Compound, Space group, System, Theory, Result
InCd2NaS4, "Pmm2, orthorhombic", -, DFT-PBEsol, median photon energy of the optical transitions 5.141 eV; energy per atom referenced to the I-42m atomic arrangement 49.14 meV per atom
InWN3, Pmc21, on the lattice of YWN3, DFT-PBEsol, median photon energy of the optical transitions 3.565 eV
Sr2Ca2Bi2Se, I4/mmm, at 4 GPa, DFT-r2SCAN, median photon energy of the optical transitions 3.310 eV
Ca2KCsSb2, "P4mm, tetragonal", -, DFT-r2SCAN, median photon energy of the optical transitions 3.779 eV
ScKFr2Cl6, "Fm-3m, cubic", on the lattice of Fr2KAlCl6, AK13, median photon energy of the optical transitions 13.21 eV
2H-WTe2, -, "+1.5% uniaxial strain along [11-20], other dimensions held", r2SCAN+rVV10, median photon energy of the optical transitions 3.521 eV; E(ε) − E(0) 2.332 meV per atom; stress along the uniaxial loading direction (positive for tension) 1.941 GPa
CuLiMgSiSTe3, "P1, triclinic", -, DFT-r2SCAN, median photon energy of the optical transitions 4.991 eV
stillwellite-type SrBPO5, "P3_221, trigonal", -, DFT-r2SCAN, median photon energy of the optical transitions 13.95 eV